Computed values

Au$_{2}$Ge$_{2}$BiSb (Pm) / PBEsol / formation energy from the elements 0.03 eV atom⁻¹